| formula | symmetry | functional | remark | ΔH_f [eV/atom] |
|---|---|---|---|---|
| triclinic Pb3Co2Ge4O14 | P1 | PBE+U | - | -1.78 |
| monoclinic Mg3CdZn4O8 | Pm | SevenNet-0+D3(BJ) (machine-learned potential) | - | -1.89 |
| orthorhombic LiSiH3O3 | Pna21 | MACE-MPA-0 (machine-learned potential) | doubtful: it includes the strain energy of another functional's geometry | -1.48 |
| Hf5NbCN5 | P3m1 | DFT-r2SCAN | doubtful: it includes the strain energy of another functional's geometry | -1.65 |